{"formula": "CuNi2Hf", "sg": "I4/mmm", "case": "(100) surface, d_slab = 7.5 Å", "xc": "DFT (LDA)", "remark": "doubtful: it includes the strain energy of another functional's geometry", "specific surface energy [J/m2]": 2.53}
{"formula": "Rh3Ga", "sg": "Pmmn", "case": "(100) surface, 8.7 Å film", "xc": "PET-OMat-S (machine-learned potential)", "specific surface energy [J/m2]": 1.58}
{"formula": "Hf2N", "sg": "P-3m1", "case": "(11-20) surface, d_slab = 14.4 Å", "xc": "MACE-MPA-0 (machine-learned potential)", "specific surface energy [J/m2]": 1.98}
{"formula": "BaSrCdPBi", "sg": "Cmc21", "case": "(110) surface, 13.3 Å film", "xc": "DFT-r2SCAN", "specific surface energy [J/m2]": 0.71}
{"formula": "Ni3Ba", "sg": "R-3m", "case": "(11-20) surface, d_slab = 6.1 Å", "xc": "DFT-r2SCAN", "specific surface energy [J/m2]": 1.16}
{"formula": "Tl2WCl4Br2", "sg": "C2/m", "case": "(001) surface, 11.4 Å film", "xc": "MS0", "remark": "doubtful: it includes the strain energy of another functional's geometry", "specific surface energy [J/m2]": 0.06}
{"formula": "SnTa", "sg": "P213", "case": "(001) surface, d_slab = 10.8 Å", "xc": "DFT-HSE06", "remark": "doubtful: it includes the strain energy of another functional's geometry", "specific surface energy [J/m2]": 1.49}
{"formula": "PtB", "sg": "P-3m1", "case": "(11-20) surface, 7.7 Å film", "xc": "DFT-HSE06", "remark": "doubtful: it includes the strain energy of another functional's geometry", "specific surface energy [J/m2]": 2.00}
{"formula": "IrFe7", "sg": "I4/mmm", "case": "(100) surface, d_slab = 8.0 Å", "xc": "MACE-MPA-0 (machine-learned potential)", "specific surface energy [J/m2]": 2.26}
{"formula": "Y2Ge3N4O3", "sg": "P-421m", "case": "(100) surface, d_slab = 11.7 Å", "xc": "DFT-HSE06", "specific surface energy [J/m2]": 1.85}
{"formula": "RhTa2Zr2", "sg": "I4/mmm", "case": "(110) surface, d_slab = 9.4 Å", "xc": "DFT-r2SCAN", "specific surface energy [J/m2]": 2.06}
{"formula": "Ge3Si2C", "sg": "P3m1", "case": "(11-20) surface, d_slab = 9.2 Å", "xc": "PET-MAD-S 1.6 (machine-learned potential)", "specific surface energy [J/m2]": 0.61}
{"formula": "VCoSi", "sg": "P63mc", "case": "(11-20) surface, 5.8 Å film", "xc": "optB88-vdW", "remark": "doubtful: it includes the strain energy of another functional's geometry", "specific surface energy [J/m2]": 2.75}
{"formula": "Cs2LaAgI6", "sg": "P-3m1", "case": "(10-10) surface, 14.5 Å film", "xc": "DFT-PBEsol", "specific surface energy [J/m2]": 0.06}
{"formula": "Rb2SrSnTe4", "sg": "I-42m", "case": "(001) surface, 19.9 Å film", "xc": "PBEsol+D3(BJ)", "remark": "doubtful: it includes the strain energy of another functional's geometry", "specific surface energy [J/m2]": 0.69}
{"formula": "InSc2Se", "sg": "P63/mmc", "case": "(11-20) surface, d_slab = 5.4 Å", "xc": "DFT-r2SCAN", "specific surface energy [J/m2]": 0.96}